Computed values

Task: estimate the r2SCAN result for lithium dihydrogen arsenate (space group Pna21).
Answer: gap slope with pressure 45.5 meV/GPa, calculated gap slope with log volume -1.60 eV, calculated least direct gap slope with log volume -1.60 eV and hydrostatic bulk modulus 35.1 GPa